[GGA-PBEsol] cubic CoNi3Si8 (Pm-3m, no. 221): lattice constant a = 5.356 Å, density = 4.969 g/cm³, mean distance to the nearest neighbour = 2.308 Å
[GGA-PBE] rhombohedral GaScO3 (R3c, no. 161), -1.6% uniaxial strain along [11-20] (remark: doubtful): hole mass (harmonic mean over directions) = 1.855 m_e
[GGA-PBEsol] tetragonal LiMg14MnO16 (P4/mmm, no. 123): density of states within about 0.4 eV of the Fermi level = 0.056 states/eV per atom, spin polarisation near the Fermi level = 88.72 %, largest spin moment on one atom = 3.617 μB
[LDA+U] CdMnO2 (C2/m): net magnetic moment = 0.0 μB/atom
[MACE-MPA-0 (machine-learned potential)] trigonal HfV2Si3C6 (P31m, no. 157) (remark: without LO-TO splitting): highest zone-center phonon frequency = 663 cm-1
[PBE+D3] hexagonal Li3P (P63/mmc), +2% biaxial strain in the (0001) plane (remark: without LO-TO splitting): highest zone-center phonon frequency = 505 cm-1
[LDA] orthorhombic Ta2O5 (Cmmm, no. 65): lattice constant a = 3.822 Å, lattice constant b = 12.95 Å, lattice constant c = 3.848 Å, density = 7.706 g/cm³, mean distance to the nearest neighbour = 1.927 Å, shortest distance from O to its first shell of neighbours = 1.895 Å; vs lab value: Ta2O5 (rhombic): density = 8.2 g/cm³
[GW (G0W0 from PBE)] wurtzite MgTe (P63mc, no. 186): computed smallest direct gap = 3.526 eV; vs lab value: band gap = 3.49 eV (β, wurtzite, direct)